Computed values

PBEsol on r2SCAN geometries predicts that Na impurity in trimolybdenum silicide (Mo₃Si) in Pm3̄n (element-rich limits at μi = μi(pure element) or where a vacancy formation energy reaches zero, other compounds neglected) (remark: not checked against measurements) has an equilibrium activation energy of diffusion as an interstitial, from its most stable site (Mo-rich) of 6.68 eV and an equilibrium activation energy of diffusion as an interstitial, from its most stable site (Si-rich) of 7.16 eV.

PBEsol on r2SCAN geometries gives dissolved Zn in IrO2 in P42/mnm (rich limits set by the pure elements or spontaneous vacancies, ignoring other compounds) (remark: not checked against measurements; this route is in doubt) an equilibrium activation energy of diffusion as an interstitial, from its most stable site (Ir-rich) of 3.47 eV and an equilibrium activation energy of diffusion as an interstitial, from its most stable site (O-rich) of 6.13 eV.

RPBE on r2SCAN geometries gives Re impurity in tantalum disilicide (TaSi₂) in P6₂22 (element-rich limits at μi = μi(pure element) or where a vacancy formation energy reaches zero, other compounds neglected) (remark: not checked against measurements) an equilibrium activation energy of diffusion as an interstitial, from its most stable site (Ta-rich) of 4.81 eV and an equilibrium activation energy of diffusion as an interstitial, from its most stable site (Si-rich) of 6.14 eV.

DFT-r2SCAN predicts that Sn impurity in Ta₄N₅ in I4/m (element-rich limits at μi = μi(pure element) or where a vacancy formation energy reaches zero, other compounds neglected) (remark: not checked against measurements) has an equilibrium activation energy of diffusion as an interstitial, from its most stable site (Ta-rich) of 5.35 eV and an equilibrium activation energy of diffusion as an interstitial, from its most stable site (N-rich) of 7.07 eV.

RPBE on r2SCAN geometries predicts that dissolved Zn in TiSi in Pnma (rich limits set by the pure elements or spontaneous vacancies, ignoring other compounds) (remark: not checked against measurements) has an equilibrium activation energy of diffusion as an interstitial, from its most stable site (Ti-rich) of 5.99 eV and an equilibrium activation energy of diffusion as an interstitial, from its most stable site (Si-rich) of 4.51 eV.

DFT-r2SCAN gives Cr impurity in zirconium boride (ZrB₂) in P6/mmm (element-rich limits at μi = μi(pure element) or where a vacancy formation energy reaches zero, other compounds neglected) (remark: not checked against measurements; may not be converged with the cell's size; this route is in doubt) an equilibrium activation energy of diffusion as an interstitial, from its most stable site (Zr-rich) of 7.45 eV and an equilibrium activation energy of diffusion as an interstitial, from its most stable site (B-rich) of 10.65 eV.

optB86b-vdW on r2SCAN geometries gives dissolved Na in Nb2N in P-31m (rich limits set by the pure elements or spontaneous vacancies, ignoring other compounds) (remark: not checked against measurements) an equilibrium activation energy of diffusion as an interstitial, from its most stable site (Nb-rich) of 5.46 eV and an equilibrium activation energy of diffusion as an interstitial, from its most stable site (N-rich) of 7.04 eV.

DFT-r2SCAN predicts that dissolved Nb in MoP in P-6m2 (rich limits set by the pure elements or spontaneous vacancies, ignoring other compounds) (remark: not checked against measurements) has an equilibrium activation energy of diffusion as an interstitial, from its most stable site (Mo-rich) of 8.70 eV and an equilibrium activation energy of diffusion as an interstitial, from its most stable site (P-rich) of 10.12 eV.